First-principles data

Within r²SCAN, La3Rh2Si4 (C2/m) is found to have a mean ε2 over 800–2500 nm (interband only, no Drude term) of 31.